DFT (r2SCAN) predicts that GaIn2AsSb2 (100) [I-4m2, tetragonal] (11.0 Å slab) has an electron affinity of 4.02 eV. hybrid DFT (HSE06) gives wolframite-type TaScO4 (110) (3.7 Å slab) an electron affinity of 2.60 eV. DFT (r2SCAN) predicts that Al2AsSb (010) [R-3m, rhombohedral] (3.8 Å slab) has an electron affinity of 4.64 eV. HISS predicts that GaAgOS (001) [P2_1/c, monoclinic] (8.7 Å slab) has an electron affinity of 3.90 eV. vdW-DF2 gives SnAuSbTe3 (010) [P2_1/m, monoclinic] (6.4 Å slab) an electron affinity of 4.32 eV. DFT-PBEsol gives HgCd2Te3 (100) [Cmc2_1, orthorhombic] (13.8 Å slab) an electron affinity of 4.15 eV. DFT (LDA) gives a sheet of Bi2Se2Te (remark: doubtful) an electron affinity of 4.89 eV. DFT-PBEsol gives Cs5HF4 (110) [I4/m, tetragonal] (20.1 Å slab) an electron affinity of 0.63 eV. hybrid DFT (HSE06) gives SnLa2BaO6 (001) [P2_1/c, monoclinic] (13.1 Å slab) an electron affinity of 0.87 eV. HSE12s gives the (110) surface of SrCaHgAs2 [Cmc21] (12.7 Å film) an electron affinity of 2.33 eV. HSE12s gives AlGa4N2P3 (11-20) [R3m, rhombohedral] (5.4 Å slab) (remark: doubtful: this k-mesh is coarse for a metal) an electron affinity of 4.26 eV. MS0 gives SnBaS3 (001) [Pnma, orthorhombic] (21.8 Å slab) an electron affinity of 3.56 eV. DFT-PBEsol predicts that Ag2Ba2AsSb (11-20) [P-6m2, hexagonal] (9.4 Å slab) has an electron affinity of 3.02 eV. DFT (r2SCAN) predicts that the (100) surface of CsAgCl2 [P4/nmm] (12.4 Å film) has an electron affinity of 2.58 eV. hybrid DFT (HSE06) predicts that Ag2BaGeS4 (001) [I222, orthorhombic] (8.0 Å slab) has an electron affinity of 3.18 eV. r2SCAN+rVV10 gives Hg2Mg3Se5 (100) [I-4m2, tetragonal] (6.4 Å slab) an electron affinity of 4.06 eV. DFT (LDA) gives Hg2MgSSe2 (100) [Cmc2_1, orthorhombic] (12.7 Å slab) an electron affinity of 4.88 eV. r2SCAN+rVV10+SOC predicts that WYN3 (001) [Cmcm, orthorhombic] (9.0 Å slab) has an electron affinity of 4.88 eV. DFT (r2SCAN) gives RbGeSbBr6 (11-20) [P312, trigonal] (7.2 Å slab) an electron affinity of 3.48 eV. DFT-PBEsol gives PbCO2Cl (110) [C2/m, monoclinic] (12.4 Å slab) an electron affinity of 3.54 eV. DFT (r2SCAN) gives a sheet of ScSb5Se6Te3 (remark: doubtful) an electron affinity of 3.83 eV. r2SCAN+D3(BJ)-ATM predicts that the (001) surface of Al2O3 [P21/c] (7.5 Å film) has an electron affinity of 3.76 eV. In experiments on Al2O3 (phase not stated), the electron affinity is 1 eV. DFT (r2SCAN) predicts that CuNa2CsS2 (100) [I4/mmm, tetragonal] (7.4 Å slab) (remark: doubtful: the cells may differ in a second way, such as a distortion that only some of them made, so their differences needn't come from the stated change) has an electron affinity of 1.85 eV. SCAN+rVV10 predicts that AuYbSb (10-10) [P6_3mc, hexagonal] (8.1 Å slab) (remark: 4f levels left out) has an electron affinity of 4.42 eV. DFT-PBEsol gives AlBN2 (010) [Pc, monoclinic] (16.9 Å slab) an electron affinity of 2.34 eV. HSE12 predicts that a (110) film of FeP4 (~9 Å thick, outermost P replaced by Sb) has an electron affinity of 3.56 eV. TPSS gives CdPb4S3Se2 (100) [I4mm, tetragonal] (8.4 Å slab) an electron affinity of 3.32 eV. DFT-PBEsol predicts that Ra2AsI (11-20) [R-3m, rhombohedral] (4.9 Å slab) has an electron affinity of 1.98 eV. HISS gives Ag2TeS2Se (010) [Cmc2_1, orthorhombic] (12.6 Å slab) an electron affinity of 4.08 eV. DFT (r2SCAN) predicts that the (010) surface of LaCoC2 [Cc] (10.8 Å film) has an electron affinity of 2.76 eV. r2SCAN+D3(BJ)-ATM predicts that IrRb4O4 (100) [I4/m, tetragonal] (16.3 Å slab) (remark: not the ground state) has an electron affinity of 1.01 eV. TPSS gives the (001) surface of Ruddlesden-Popper Sr2TiO4 [I4/mmm] (12.5 Å film) an electron affinity of 1.87 eV.